Compound & Symmetry & Case & Method & Remark & Result \\
\hline
β-Si3N4(10-10) covered with NH2 (4.5 nm⁻²) and NH (4.5 nm⁻²) & - & recoil ejection of N from the surface, kick along the outward normal to the N atom, which has 3 N-Si bonds to the surface and lies 2.70 Å below the highest atom, 1.32 nm² cell at 0 K, one trajectory after a recoil of 17.59 eV & r2SCAN molecular dynamics & - & peak restoring force on N 10.86 eV/Å; vertical rise Δz of N at maximum force 1.42 angstrom; zenith angle of the direction of travel as the ejected N clears the surface 35 deg; E_kin,∥(N) on clearing the surface 0.67 eV; instantaneous kinetic energy of the substrate atoms as the N breaks clear 1.49 eV; Δr_max of the slab atoms as the ejected N comes clear 2.15 angstrom \\
Ge(100)-(2×1), with one H on each dimer atom & - & etch step (*Ge)2(*GeH)GeI + I(g) → (*Ge)(*GeH)GeI2 + *Ge• (I• breaking the Ge-Ge back bond), 1.28 nm² cell & r2SCAN+rVV10 & not checked against measurements; without the halogen atom's spin-orbit coupling & adsorption energy of the unreacted molecule (negative = exothermic) -0.64 eV \\
amorphous In-Ga oxide (In:Ga = 3:1) & - & O atom (bonded to 2 In and 2 Ga; 3.68 Å from the defect) at an O vacancy holding two H (charge +2; as one H on metal and a hydroxyl; the missing O was bonded to 2 In and 2 Ga; nearest metals Ga at 1.8 Å, In at 2.4 Å, Ga at 2.4 Å, In at 2.4 Å and Ga at 3.4 Å) & HSE06 on r2SCAN geometries & such values missed their lab check; a learned potential made the glass & nuclear quadrupole coupling constant C_Q of ¹⁷O 3.48 MHz \\
Al(CH3)Cl* → Al(CH3)* + Cl* step on the (001) face of Al/Cu-terminated η2-CuAl, indexed with b < c < a & - & - & harmonic transition-state theory on optB88-vdW//rev-vdW-DF2 & the same calculation in rev-vdW-DF2 missed its lab check on barriers & log10 kf(200 °C) in s⁻¹ 7.2; log10 kf(300 °C) in s⁻¹ 8.2; log10 kf(400 °C) in s⁻¹ 8.9; base-10 logarithm of the per-site reverse rate constant in s⁻¹ at 300 °C and unit coverages 7.9 \\
amorphous oxide with a metal composition of In:Ga:Zn = 2:3:1 & - & In atom (with a share of the trapped electrons; neighbours O at 2.16, 2.21, 2.22, 2.30 and 2.38 Å; nearest metal Ga at 2.72 Å; 2.41 Å from the defect) at an O vacancy (charge 0; the missing O was bonded to 2 In and 1 Ga; nearest metals Ga at 1.5 Å, In at 2.4 Å, In at 2.5 Å, Zn at 2.9 Å and Ga at 2.9 Å) & LAK ΔSCF on r2SCAN geometries & not checked against measurements; a learned potential made the glass & EB(In 3d) − ⟨EB(In 3d, defect-free film)⟩ -0.73 eV \\
alpha-Al2O3 & R-3c & Ga on Al's site next to La on Al's site, charge -2, atom: O with 2 Al at 1.77 to 1.86 Å and 1 La at 2.10 Å, 2.1 Å from the defect & PBEsol ΔSCF on r2SCAN geometries & such values missed their lab check & ΔEB(O 1s) relative to the perfect crystal -2.39 eV \\
the reaction SiH3Cl* → SiH2Cl* + H* on Si-terminated IrSi(011) (axes b < a < c) precovered with 4.4 PF3 per nm² & - & 1.57 nm² cell & rev-vdW-DF2 & this method missed its lab check on clean surfaces' barriers & energy barrier for the surface reaction from the adsorbed initial state 0.19 eV; reverse activation barrier from the separately adsorbed products 0.91 eV; ETS(covered) − ETS(clean), both relative to the gas phase 0.32 eV \\
Bi at the Cu(111)/Ta-terminated rock-salt TaN(111) coincidence interface & - & one solute atom per 0.72 nm², matched at 13:9 surface cells, rotated by 13.9°, TaN strained by -2.3% and -2.3% & DFT (r2SCAN) & not checked against measurements; an idealized interface, with no sites tried inside the TaN; the partner has distorted & lowest segregation energy, referenced to a substitutional site in bulk Cu (negative values favour segregation) -0.38 eV \\
ZnO & - & Pb_Zn defect, in its lowest form at each charge & DFT (r2SCAN) & not checked against measurements & defect relaxation volume for q = 0 13.8 Å3; strain derivative of the formation energy in charge state 0 under tensile biaxial strain in the (001) plane -115 meV/%; strain coefficient of the formation energy for uniaxial stress along [100], tension positive, charge state q = 0 -30 meV/% \\
zircon-type HfSiO4 & - & vanadium substituting for Hf, charge +1, atom: Hf with 8 O at 2.11 to 2.37 Å, 3.6 Å from the defect & HSE06 ΔSCF on r2SCAN geometries & such values missed their lab check, which had only other elements; the frozen core may make Hf's shifts 10 to 20% too large & ΔEB(Hf 4f) relative to the perfect crystal 0.26 eV \\
HfZrO4 & Pc, No. 7 & V_O-Sc_Hf associate, polar orthorhombic phase, Hf and Zr in alternate (001) planes, charge +2, spin 1/2, on the O site with 2 Hf and 1 Zr at a mean 2.11 Å, about C1 symmetry, nucleus: Zr with 7 O at 2.09 to 2.22 Å, 2.17 Å from the atom with the most spin & DD-PBE0 on HSE06 geometries & the isotropic part lacks core polarization & b(⁹¹Zr) (axial hf coupling, A∥ = a + 2b) 0.51 MHz \\
rock salt AlN with In on 8.33% of the cation sites and Y on 8.33% of the cation sites & - & stress-free, one quasi-random Al40In4Y4N48 cell & r2SCAN+rVV10 & - & N effective coordination number 5.6; mean bond distance of N to its bonded neighbours 2.073 angstrom \\
chlorine-passivated germanium (110) surface & - & neutral Se atom on Ge's site, 1.36 nm² cell & r2SCAN+rVV10 & includes the strain of a crowded layer; the dopant has lost some of that site's bonds & average Se–host bond length for Se in the second atomic layer 2.51 angstrom \\
a shorted capacitor of polar (Pca21) Hf0.5Zr0.5O2 (001) between W(110) electrodes & - & 8 cation planes thick, ordered alloy, bcc W strained to fit the film, abrupt single-domain model, polarization counted from cubic fluorite, with 1/2 O added and 1/2 H added for each outermost cation at its top interface, polarized toward the top interface & RPBE on r2SCAN+rVV10 geometries & not checked against measurements & out-of-plane electric field in the film (negative when opposite to the polarization) 1.0 MV/cm \\
C on Si's site near the interface of nitrided SiO2 on the polar faces of 4H-SiC & - & 1.9 Å into the amorphous SiO2 from interface 2, the C face, (000-1), of 4H-SiC against nitrided SiO2, at a site bonded to 4 O & DFT (r2SCAN) & one site in one model; includes a wider rearrangement of the stack; its rebonding leaves an atom further out short of a bond; involves a charge that breaks a bond of the interface's own; not converged with the cell's size; the same calculation in HSE06 missed its lab check & spacing of the (q/q−1) and (q+1/q) charge transition levels, U_eff = ε(q/q−1) − ε(q+1/q), at q = 0 1.15 eV; spacing of the (q/q−1) and (q+1/q) charge transition levels, U_eff = ε(q/q−1) − ε(q+1/q), at q = -1 0.52 eV \\
a-GaZnO (Ga:Zn = 1:1) & - & H on metal at an O vacancy holding two H (charge 0) & HSE06 on r2SCAN geometries & such values missed their lab check, which had only other elements; a learned potential made the glass; some sites include a lasting rearrangement of the glass & average absolute value of C_Q(²H) across 16 sites 0.073 MHz; minimum magnitude of the ²H quadrupolar coupling constant C_Q over 16 sites 0.038 MHz; maximum magnitude of the ²H quadrupolar coupling constant C_Q over 16 sites 0.103 MHz; site-to-site variation in the absolute ²H quadrupole coupling constant C_Q (1σ, 16 sites) 0.019 MHz \\